Simulation summary

Q: What does DFT-HSE06 give for Sb_Se in a sheet of CrSeBr (1 in 12)?
A: The calculated widest gap near the Fermi level is 0.752 eV, the calculated gap between filled and empty levels is 0.752 eV, the net spin moment of the cell is 37 μB and the largest spin moment on one atom is 3.326 μB.

Task: estimate the DFT-HSE06 result for the (11-20) surface plane of KNbO3 (R-3) (10.9 Å film).
Answer: calculated smallest direct gap 5.562 eV

Q: What does DFT-r2SCAN give for LaPdCuSn2 (P2_1/m)?
A: The lattice constant a is 4.551 Å, the lattice constant b is 4.507 Å, the lattice constant c is 10.79 Å, the density is 8.201 g/cm³, the mean distance to the nearest neighbour is 2.749 Å and the β of the conventional cell is 91.09 °.

Q: What does DFT-PBEsol give for neutral V_C in Hf2InC MAX phase (32-atom cell, from the pure elements)?
A: The formation energy is 3.52 eV.

Q: What does r²SCAN+SOC give for Cu3Au-type Pt3Sn?
A: The density of states within about 0.4 eV of the Fermi level is 0.332 states/eV per atom.

Q: What does r²SCAN-L give for TiSbSe4 (C2/m) (remark: doubtful: it includes the strain energy of another functional's geometry)?
A: The formation energy is -0.69 eV/atom.

As measured, Ce2S3 (γ, I-43d) has a band gap of 1.9 eV (approximate, Ce 4f to 5d transition, red pigment).
Task: estimate the DFT-PBEsol result for Ce2S3 (Pnma).
Answer: calculated band gap 0.00 eV

Task: estimate the HSEsol result for the (010) surface of SrMn2F6 (C2/m) (8.1 Å film) (remark: not the ground state).
Answer: electron affinity 1.83 eV

Task: estimate the HISS result for an isolated sheet of NpSeO5 (P2_1/m) (1 layer) (remark: doubtful).
Answer: calculated band gap 4.53 eV

Task: estimate the PET-MAD-S 1.6 (machine-learned potential) result for the (100) surface plane of SnSi4C (Imm2) (5.4 Å film).
Answer: surface energy 1.05 J/m2

Q: What does DFT-HSE06 give for the (110) surface of Co4CuGa5 (P4/mmm) (6.0 Å film)?
A: The density of states within about 0.2 eV of the Fermi level is 0.170 states/eV per atom, the spin polarisation near the Fermi level is 26.18 % and the largest spin moment on one atom is 1.876 μB.

Task: estimate the HSEsol result for GeSi3C3Sn (C2).
Answer: calculated widest gap near the Fermi level 0.838 eV and calculated gap between filled and empty levels 0.838 eV